DFT-r2SCAN predicts that a complex of a nitrogen substitutional on oxygen and a nitrogen substitutional on oxygen (N<sub>O</sub>–N<sub>O</sub>) in monoclinic HfO<sub>2</sub> (at O sites with 3 Hf neighbors (average 2.08 Å) and 3 Hf neighbors (average 2.08 Å), spin moment 1 μB in the +3 charge state and 2 μB in the +2 charge state, with the +3 charge state in a metastable structure) (remark: it has rearranged away from the named sites; the spin is unsure; from an extrapolated curve; such barriers missed their lab check, and real ones can be far lower) has a classical activation energy for electron capture at charge +3, from the CC diagram of 1.09 eV.
DFT-r2SCAN gives a complex of a zirconium substitutional on silicon and a vacancy on the oxygen sublattice (Zr<sub>Si</sub>–V<sub>O</sub>) in quartz (SiO<sub>2</sub>) (No. 154) (total magnetic moment 1 μB for q = +1 and 0 μB for q = 0) (remark: one charge is never the lowest (negative U); from an extrapolated curve; such barriers missed their lab check, and real ones can be far lower) a classical activation energy for electron capture at charge +1, from the CC diagram of 1.77 eV.
DFT-HSE06 gives a vacancy of Al next to a vacancy of N in wurtzite AlN (P63mc) (net spin 1 μB at charge -1 and 0 μB at charge -2) (remark: the carrier changes its orbital on the way; such barriers missed their lab check, and real ones can be far lower) a classical activation energy for electron capture at charge -1, from the CC diagram of 0.70 eV, a ΔE<sub>b</sub> for e⁻ capture (Marcus), initial charge state -1 of 0.99 eV and an E<sub>b</sub> (Marcus), hole capture, q = -2 of 0.55 eV.
HISS predicts that a manganese substitutional on indium (Mn<sub>In</sub>) in cubic In<sub>2</sub>O<sub>3</sub> (In site in a shell of 6 O, mean radius 2.19 Å, charge states +1 and 0 with net moments of 3 μB and 4 μB respectively, the +1 state being metastable) (remark: from an extrapolated curve; such barriers missed their lab check, and real ones can be far lower) has a classical activation energy for electron capture at charge +1, from the CC diagram of 0.02 eV.
HISS gives a cobalt substitutional on lanthanum (Co<sub>La</sub>) in hexagonal La<sub>2</sub>O<sub>3</sub> (No. 164) (total magnetic moment 5 μB for q = +3 and 6 μB for q = +2) (remark: the same atoms are lower as another defect; may be a broken-symmetry spin state; the spin is unsure; the host also self-traps holes; such barriers missed their lab check, and real ones can be far lower) a classical hole capture barrier at charge +2 from the configuration coordinate diagram of 0.00 eV and an E<sub>b</sub> (Marcus), hole capture, q = +2 of 0.00 eV.
DFT-HSE06 gives a complex of a substitutional gold atom and a substitutional germanium atom (Au<sub>Si</sub>–Ge<sub>Si</sub>) in Si (μ<sub>tot</sub>(q = 0) = 3 μB, μ<sub>tot</sub>(q = -1) = 2 μB, q = -1 in a metastable atomic configuration) (remark: the spin is unsure; the pair isn't bound at some charges; from an extrapolated curve; such barriers missed their lab check, and real ones can be far lower) a classical activation energy for electron capture at charge 0, from the CC diagram of 0.11 eV and a classical hole capture barrier at charge -1 from the configuration coordinate diagram of 0.65 eV.
HISS predicts that Mg on Si's site next to a vacancy of Si in 4H-SiC (P63mc) (on the hexagonal site of Si and the quasi-cubic site of Si, net spin 2 μB at charge -2 and 3 μB at charge -3) (remark: the same atoms are lower as another defect; the spin is unsure; may be a broken-symmetry spin state; the pair isn't bound at some charges; such barriers missed their lab check, and real ones can be far lower) has a classical activation energy for electron capture at charge -2, from the CC diagram of 0.76 eV and a ΔE<sub>b</sub> for e⁻ capture (Marcus), initial charge state -2 of 0.55 eV.
DD-r2SCAN gives an oxygen divacancy (V<sub>O</sub>–V<sub>O</sub>) in ordered Hf<sub>0.5</sub>Zr<sub>0.5</sub>O<sub>2</sub> (No. 7) (O sites coordinated by 2 Hf + 1 Zr (mean bond 2.11 Å) and by 2 Hf + 2 Zr (mean bond 2.19 Å), magnetic moment 0 μB for q = +2 and 1 μB for q = +1) (remark: a lower electronic state was found; from an extrapolated curve; such barriers missed their lab check, and real ones can be far lower) a classical activation energy for electron capture at charge +2, from the CC diagram of 0.19 eV.
DFT-HSE06 gives Cu on Ti's site in anatase TiO2 (I41/amd) (net spin 5 μB at charge +2 and 4 μB at charge +1) (remark: the same atoms are lower as another defect; from an extrapolated curve; such barriers missed their lab check, and real ones can be far lower) a classical activation energy for electron capture at charge +2, from the CC diagram of 1.37 eV and a ΔE<sub>b</sub> for e⁻ capture (Marcus), initial charge state +2 of 0.90 eV.
DFT-r2SCAN gives a silver substitutional on germanium (Ag<sub>Ge</sub>) in rutile GeO<sub>2</sub> (No. 136) (total magnetic moment 1 μB for q = 0 and 2 μB for q = -1) (remark: from an extrapolated curve; such barriers missed their lab check, and real ones can be far lower) a classical hole capture barrier at charge -1 from the configuration coordinate diagram of 0.01 eV.
HISS predicts that Ga on Zn's site next to a vacancy of Zn in wurtzite ZnO (P63mc) (net spin 1 μB at charge 0 and 0 μB at charge -1) (remark: from an extrapolated curve; such barriers missed their lab check, and real ones can be far lower) has a classical hole capture barrier at charge -1 from the configuration coordinate diagram of 0.06 eV.
DFT-HSE06 predicts that a molybdenum substitutional on gallium (Mo<sub>Ga</sub>) in β-Ga<sub>2</sub>O<sub>3</sub> (No. 12) (Ga site in a shell of 6 O, mean radius 2.00 Å, charge states +2 and +1 with net moments of 1 μB and 2 μB respectively) (remark: from an extrapolated curve; such barriers missed their lab check, and real ones can be far lower) has a classical activation energy for electron capture at charge +2, from the CC diagram of 0.34 eV.